Calculated properties

Calculations on the L1_2-Al3Sc Σ5(310)[001] STGB with interstitial H (0.95 solute atoms per nm²) with RPBE (remark: not checked against measurements) yield a segregation energy from the same sort of site in bulk Al3Sc (negative if bound) at the most stable site of -0.67 eV.